Li2GeO3 [Cmc21], Al substituting for Ge, 1 in 6 by PET-OMat-S (machine-learned potential) -> energy of substitution -1.18 eV
Al2AsInP2 [P3m1, trigonal], silicon at the arsenic position, 1 in 9 by DFT-PBE (remark: doubtful: it includes the strain energy of another functional's geometry) -> energy of substitution 1.96 eV
YSc2N3 [P2/m], O substituting for N (site 4 of 4), 1 in 12 by MACE-MPA-0+D3(BJ) (machine-learned potential) -> energy of substitution -3.37 eV
CHfNNb [R3m, rhombohedral], zirconium at the hafnium position, 1 in 7 by DFT (LDA) -> energy of substitution 0.17 eV
ScRh3B [R-3m], C substituting for B, 1 in 7 by DFT-r2SCAN (remark: doubtful: it includes the strain energy of another functional's geometry) -> energy of substitution 0.96 eV
HfTaPtSe6, As substituting for Se (next to 1 Hf and 2 Ta) in a sheet, 1 in 18 by DFT-PBE -> energy of substitution 0.92 eV
Al4CoNiRu2 [R-3m, rhombohedral], manganese at the ruthenium position, 1 in 8 by DFT-PBEsol -> energy of substitution 1.32 eV
ordered Ge0.3Si0.7 [Cm, monoclinic], gallium at the silicon position (site 2 of 7), 1 in 21 by MS2 (remark: doubtful: it includes the strain energy of another functional's geometry) -> energy of substitution 0.63 eV
CdPd5Se [P4/mmm, tetragonal], aluminum at the cadmium position, 1 in 4 by PET-OMat-S (machine-learned potential) -> energy of substitution -1.34 eV
HfSe2 [P-3m1], Br substituting for Se, under -3% of biaxial strain in the (0001) plane, 1 in 18 by rev-vdW-DF2 (remark: doubtful: it includes the strain energy of another functional's geometry) -> energy of substitution -0.39 eV
AgGaNBr [R3m], Ge substituting for Ga, 1 in 7 by PBE+D3(BJ) (remark: doubtful: it includes the strain energy of another functional's geometry) -> energy of substitution 1.28 eV
ordered AlAs0.75P0.25 [P-43m, cubic], nickel at the aluminum position, 1 in 16 by DFT (LDA) (remark: doubtful: it includes the strain energy of another functional's geometry) -> energy of substitution 2.69 eV
fluorite-type platinum dialuminide [Fm-3m, cubic], silicon at the aluminum position, 1 in 16 by DFT-PBE -> energy of substitution 0.45 eV
CdS4Y2 [I4_1/amd, tetragonal], bismuth at the cadmium position, 1 in 4 by DFT-PBEsol -> energy of substitution 1.68 eV
CN3Nb2Ti2 [I4/mmm, tetragonal], phosphorus at the nitrogen position (next to 2 Nb and 4 Ti), 1 in 12 by DFT (LDA) -> energy of substitution 3.62 eV
CInNbTi [P-6m2, hexagonal], nitrogen at the carbon position, 1 in 8 by MACE-MPA-0 (machine-learned potential) -> energy of substitution -1.07 eV
CdMg2O6Zn3 [Cm, monoclinic], lanthanum at the magnesium position (site 2 of 2), 1 in 6 by DFT-PBEsol -> energy of substitution -0.45 eV
Al4As4BSb [P1, triclinic], beryllium at the aluminum position (site 1 of 4), 1 in 12 by DFT-PBEsol -> energy of substitution 0.35 eV
Al6TaTi [P4/mmm, tetragonal], tin at the aluminum position (next to 8 Al, 2 Ta and 2 Ti), 1 in 24 by DFT-r2SCAN -> energy of substitution 0.82 eV
SiCO4 [C2221], B substituting for C, 1 in 4 by DFT-PBE (remark: doubtful: it includes the strain energy of another functional's geometry) -> energy of substitution -1.98 eV
α-gallium oxide, silicon at the gallium position, 1 in 16 by AM05 (remark: doubtful: it includes the strain energy of another functional's geometry) -> energy of substitution -0.33 eV
Sr2TiFeO6 [P4/mmm], In substituting for Ti, 1 in 4 by DFT-PBEsol -> energy of substitution 6.46 eV
GaIn2SeTe2 [P3m1, trigonal], silicon at the gallium position, 1 in 4 by MACE-MPA-0 (machine-learned potential) -> energy of substitution 1.01 eV
IrLaSi3 [I4mm, tetragonal], strontium at the lanthanum position, 1 in 5 by DFT-r2SCAN -> energy of substitution 1.14 eV
Al4N3P [Pm, monoclinic], silicon at the nitrogen position (site 1 of 3), under +1.5% of biaxial strain in the (001) plane (on the ordered crystal's own axes), 1 in 12 by r2SCAN+rVV10 (remark: doubtful: it includes the strain energy of another functional's geometry) -> energy of substitution 5.54 eV
AlInN6Sc4 [C2, monoclinic], silicon at the nitrogen position (site 1 of 3), 1 in 24 by DFT-PBE -> energy of substitution 6.25 eV
ordered Cd0.5Mg0.25Zn0.25S0.75Te0.25 [Pm, monoclinic], indium at the cadmium position (next to 3 S and 1 Te), 1 in 8 by DFT (LDA) (remark: doubtful: it includes the strain energy of another functional's geometry) -> energy of substitution 0.95 eV
4H-silicon carbide, phosphorus at the carbon position (site 1 of 2), 1 in 16 by PET-OMAD-S+D3(BJ) (machine-learned potential) -> energy of substitution 1.72 eV
NNbTa [P3m1, trigonal], carbon at the nitrogen position, 1 in 9 by DFT-PBEsol -> energy of substitution 0.87 eV
C15 HfNi2 [Fd-3m], Pd substituting for Ni, 1 in 16 by SevenNet-l3i5 (machine-learned potential) -> energy of substitution -0.05 eV
Cl6CuLi5 [P3m1, trigonal], cadmium at the lithium position (site 2 of 5), 1 in 15 by DFT (LDA) (remark: doubtful: it includes the strain energy of another functional's geometry) -> energy of substitution 3.93 eV
ordered Sn0.25Si0.75 [P2_1/m, monoclinic], bismuth at the tin position, 1 in 8 by AM05 (remark: doubtful: it includes the strain energy of another functional's geometry) -> energy of substitution 0.84 eV